DFT results

Task: estimate the rev-vdW-DF2 result for an ordered monolayer of the phosphonic acid C6H7O3P (R-PO(OH)2 → RPO3H* + ½ H2, R = phenyl) on clean Pt(111) (4.28 molecules per nm², 2 per cell) (remark: not checked against measurements).
Answer: monolayer formation energy per molecule from the uncoated substrate and the vapor (negative values favorable) -1.13 eV, reaction energy per unit area relative to the uncoated surface and gas-phase molecules (negative = favorable) -4.8 eV/nm² and work function of the bare surface 5.99 eV

Task: estimate the BEEF-vdW on rev-vdW-DF2 geometries result for an ordered monolayer of the carboxylic acid C12H25NO2 (R-COOH → RCOO* + H*, R = 11-aminoundecyl, H* on a surface anion) on bare (101)-oriented anatase TiO₂ substrate (5.17 molecules per nm², 2 per cell) (remark: not checked against measurements).
Answer: monolayer formation energy per molecule from the uncoated substrate and the vapor (negative values favorable) -1.47 eV

Q: What does rev-vdW-DF2 give for an ordered monolayer of the alkyne C14H26 (R-C≡CH → RCC* + ½ H2, R = dodecyl) on bare Ta(110) (3.72 molecules per nm², 2 per cell) (remark: not checked against measurements)?
A: The monolayer formation energy per molecule from the uncoated substrate and the vapor (negative values favorable) is -4.94 eV, the reaction energy per unit area relative to the uncoated surface and gas-phase molecules (negative = favorable) is -18.4 eV/nm² and the work function of the bare surface is 5.06 eV.

Q: What does BEEF-vdW on rev-vdW-DF2 geometries give for an ordered monolayer of the aminosilane C12H29NSi (O-H* + R-SiMe2(NMe2) → O-SiMe2R* + HNMe2, R = octyl) on hydroxylated rutile SnO2(110), with 4.7 terminal OH and 4.7 bridging OH per nm² (2.33 molecules per nm², 1 per cell) (remark: not checked against measurements; sensitive to the slab's thickness)?
A: The monolayer formation energy per molecule from the uncoated substrate and the vapor (negative values favorable) is -1.01 eV.